DFT results

| Compound | Symmetry | System | Method | Remark | Highest optical phonon frequency at Γ [cm⁻¹] |
|---|---|---|---|---|---|
| YScN2 | #25 | - | PBEsol | without LO-TO splitting | 611 |
| Ge5SSeTe3 | #8 | - | r²SCAN | without LO-TO splitting | 254 |
| WVNbTi | #216 | under biaxial strain of +0.75% in the (001) plane | HSE06 | without LO-TO splitting | 227 |
| Co2YGe2 | #139 | under biaxial strain of -3% in the (001) plane | MACE-MPA-0 (machine-learned potential) | without LO-TO splitting | 277 |
| VAu | P4/nmm | - | PET-OMat-S (machine-learned potential) | without LO-TO splitting | 202 |
| Cd3Se2Te | P3m1 | - | Stillinger-Weber (force field) | without LO-TO splitting | 249 |
| Ga5PAs2Sb2 | #44 | - | PET-OMat-S (machine-learned potential) | without LO-TO splitting | 329 |
| InSbTeO6 | P312 | - | LDA | doubtful: it relaxed to a cell whose proportions differ from the given one's by over 8%; without LO-TO splitting | 630 |
| Al2GaB2Sb5 | #160 | - | r²SCAN | without LO-TO splitting | 570 |
| MnLaSbO6 | #149 | - | r²SCAN | without LO-TO splitting | 692 |
| PtS2Cl2 | C2/m | +2.4% uniaxial strain along [010], other dimensions held | vdW-DF-cx | without LO-TO splitting | 431 |
| Mo4WRu | P4/mmm | - | MACE-MPA-0 (machine-learned potential) | without LO-TO splitting | 219 |
| RhIr3Fe2Ta2 | #69 | - | r²SCAN | without LO-TO splitting | 243 |
| ordered AlZr0.5Ti0.5 | #99 | - | HSE06 | without LO-TO splitting | 318 |
| BiInScO2 | #107 | +2.4% biaxial strain in (001), no Poisson relaxation | MACE-MPA-0 (machine-learned potential) | without LO-TO splitting | 494 |
| Be2HgZn3O6 | P3m1 | - | PBEsol | without LO-TO splitting | 973 |
| W2InYO8 | #164 | - | PBEsol | without LO-TO splitting | 983 |
| Zn4SnSe5 | #44 | under biaxial strain of +1% in the (001) plane | r²SCAN | without LO-TO splitting | 222 |
| ZrCuSn | P63mc | - | LDA | without LO-TO splitting | 220 |
| Ag3AuHf2 | #99 | - | PET-OMat-S (machine-learned potential) | without LO-TO splitting | 156 |
| Mo3As | #223 | in the Nb3As lattice | PET-OMat-S (machine-learned potential) | without LO-TO splitting | 179 |
| AgPt6Mg | #225 | - | PBEsol | without LO-TO splitting | 275 |
| Pb3BaSe4 | #65 | - | HSE06 | without LO-TO splitting | 153 |
| Lu2MgO4 | #74 | - | PET-OMAD-S (machine-learned potential) | without LO-TO splitting | 607 |
| PtBa4P | #10 | under biaxial strain of +1% in the (010) plane | r²SCAN | without LO-TO splitting | 207 |
| ZnHgCd2Se4 | #8 | - | r²SCAN | without LO-TO splitting | 205 |
| pyrite-type palladium pernitride | #205 | - | PBEsol | without LO-TO splitting | 1119 |
| ordered Cd0.5Zn0.5S | #115 | under uniaxial strain of +0.8% in the [001] direction | PBEsol | without LO-TO splitting | 306 |
| CuAu-ordered copper aluminum diselenide | - | under uniaxial strain of +1.6% in the [110] direction | PET-MAD-S 1.6+D3(BJ) (machine-learned potential) | without LO-TO splitting | 387 |
| K2CuIrH6 | P-3m1 | +1% biaxial strain in the (0001) plane | vdW-DF-cx | without LO-TO splitting | 1931 |
| ilmenite-type sodium manganese trichloride | - | under biaxial strain of +3% in the (11-20) plane | SevenNet-l3i5 (machine-learned potential) | without LO-TO splitting | 229 |
| NaSbSe2 | R-3m | on the lattice of NaGdSe2 | r²SCAN | without LO-TO splitting | 186 |